zinc-blende gallium arsenide (F-43m, #216), oxygen-gallium pair (O_As–Ga_As), 0 charge state, S = 1/2, symmetry close to C1 | DD-PBE0 on HSE06 geometries | net spin on all the As atoms 0.40 electrons | net spin on all the Ga atoms 0.60 electrons | net spin on all the O atoms 0.00 electrons